First-principles data

Within r²SCAN ΔSCF on r²SCAN+rVV10 geometries, a surface Ni atom (bonded to 4 Si, and to O of the adsorbate; 0.1 Å above the adsorbate-free surface's top heavy atom) beside intact adsorbed EtCOOH on clean NiSi(010) (Pnma setting, b the shortest axis) (areal coverage of 0.89 per square nanometer) (remark: its lab check passed, but had no case like this; the thin slab distorts; the surface is metastable, as it has a lower form; at best metastable, as a reacted form is lower; a bond of the surface opens) is found to have a binding energy offset of the nickel 2p3/2 photoemission peak from the substrate's own peak of -0.91 eV, an initial-state part of BE(Ni 2p3/2) − BE(substrate Ni 2p3/2) of -0.78 eV and a core-hole screening contribution to the Ni 2p3/2 BE shift relative to the substrate signal of -0.13 eV.